monoclinic ZrO2 (P21/c), La on Zr's site next to N on O's site, charge +1, spin 1/2, on the O site with 3 Zr at a mean 2.09 Å, about C1 symmetry, nucleus: Zr with 7 O at 2.06 to 2.33 Å, 3.22 Å from the atom with the most spin / r²SCAN on HSE06 geometries (remark: the isotropic part is numerically unsure by about 3 MHz; the isotropic part lacks core polarization; in a test radical the isotropic part was over 25% off the all-electron value) / ⁹¹Zr Fermi contact term A_iso: -12.9 MHz